Calculated properties

1. gas-phase reaction B(SiMe3)Cl2 → BCl2 + SiMe3: PBE0-D3(BJ) d(B-Si) to the leaving ligand in the reactant 2.026 Å, total Wiberg-Mayer bond order to the leaving ligand 0.91, reciprocal of the compliance constant of the bond that breaks 209 N/m, net Bader charge on the leaving group in the reactant 0.66 e, unrelaxed electronic dissociation energy 372 kJ mol⁻¹